Calculated properties

1. HfSTe in P3m1, two-dimensional crystal, 1 layer: PBE+D3(BJ) E<sub>form</sub> -1.14 eV per atom
2. Au<sub>2</sub>Cu in P-3m1: PET-OMat-S (machine-learned potential) E<sub>form</sub> -0.01 eV per atom
3. TaSnTe<sub>4</sub> in P2/m, two-dimensional crystal, 1 layer: vdW-DF-cx (remark: doubtful: it includes the strain energy of another functional's geometry) E<sub>form</sub> -0.08 eV per atom
4. Sc<sub>2</sub>Ge<sub>4</sub>TaNbO<sub>16</sub> in C2: SevenNet-l3i5+D3(BJ) (machine-learned potential) E<sub>form</sub> -2.39 eV per atom
5. MgZn3O4 in Pm-3m: GGA-PBEsol E<sub>form</sub> -1.72 eV per atom
6. BaSrPt2Sb6 in Amm2: GGA-PBE E<sub>form</sub> -0.53 eV per atom
7. defect chalcopyrite CdGa2S4 in I-4: PET-OMAD-S (machine-learned potential) E<sub>form</sub> -0.71 eV per atom
8. BaPbRuSnO<sub>6</sub> in I-4: MACE-MPA-0 (machine-learned potential) E<sub>form</sub> -1.66 eV per atom
9. TiTaSi2 in P-6m2: GGA-PBEsol E<sub>form</sub> -0.46 eV per atom
10. SnGe<sub>3</sub>O<sub>8</sub> in P2: GGA-PBE (remark: doubtful: it includes the strain energy of another functional's geometry) E<sub>form</sub> -1.52 eV per atom
11. La<sub>4</sub>Y<sub>2</sub>O<sub>9</sub> in C2/m: WC E<sub>form</sub> -3.61 eV per atom
12. Ag<sub>4</sub>AuCuSn<sub>6</sub> in R-3: LAK (remark: doubtful: it includes the strain energy of another functional's geometry) E<sub>form</sub> 0.23 eV per atom